Simulation summary

SiGe [No. 51] / DFT-PBEsol / lowest optical phonon at the zone centre (negative if imaginary) 93.53 cm⁻¹
GeCSi10 [Cm] / GFN1-xTB (tight binding) / lowest optical phonon at the zone centre (negative if imaginary) 40.56 cm⁻¹
luzonite AlGa3As4 / vdW-DF-C09 / lowest optical phonon at the zone centre (negative if imaginary) 67.35 cm⁻¹
CoAl2 [Cmmm] / SevenNet-l3i5 (machine-learned potential) / lowest optical phonon at the zone centre (negative if imaginary) -96.05 cm⁻¹